First-principles data

When WNCl3 in P-1 is calculated with the single-layer tool (HSE06, on r²SCAN+D4's structure), the isolated monolayer bandgap (HSE06) is 2.94 eV. When the cubic Fe2AlSi(110) surface in Pm-3m is calculated with DFT (r2SCAN), the surface energy σ is 1.92 J/m2. When tetragonal In2SiSe in I-42d is calculated with the study of doping limits (r²SCAN+rVV10, against HSE06's band edges), the n-type dopability limit below the conduction-band minimum (CBM) is -0.41 eV, the p-type pinning level E_pin − E_VBM is 0.61 eV and the lower of the two doping limits, each measured into the gap from its band edge is -0.41 eV. When the orthorhombic HgV2O6(010) surface in Pbcn is calculated with r²SCAN+rVV10, the ionisation energy is 8.11 eV. We ran DFT (r2SCAN) on the tetragonal ordered CuIn0.5Al0.5Te2(110) surface in I-4 and found that its surface energy σ is 0.38 J/m2. When the trigonal Ti3GaAl2(10-11) surface in P-3m1 is calculated with DFT (r2SCAN) (remark: perhaps lowered by a distortion), the surface energy σ is 1.62 J/m2. When MgSc2Te4 in Fd-3m is calculated with DFT (r2SCAN), the magnetization M is 0.00 Bohr magnetons per atom. When tetragonal Ta5W4 in I4/mmm is calculated with DFT (r2SCAN), the bulk modulus K is 246 GPa.